DFT results

- non-crystalline SiO2 with 4.1 surface OH per nm², reaction O-H* + O-Ni(C5H5)* → (O)2Ni* + CpH (later ligand exchange; following O-H* + NiCp2 → O-Ni(C5H5)* + CpH; the grafted Ni is bonded to one O and one OH of the surface), 1.45 nm² cell: r²SCAN+rVV10 (remark: one patch of a glass that a learned potential made) zero-point correction to the activation barrier -0.13 eV, ZPE(separated products) − ZPE(initial state) -0.05 eV
- clean (110) surface of W, reaction NH3 → NH2* + H* (dissociative adsorption), 1.13 nm² cell: r²SCAN+rVV10 zero-point energy correction to the activation energy from the adsorbed state -0.19 eV, ΔE_ZPE of the TS with respect to the separated reactants -0.08 eV, change in zero-point energy on adsorption, before reaction 0.11 eV, ZPE correction to the reaction energy, separated reactants → product -0.03 eV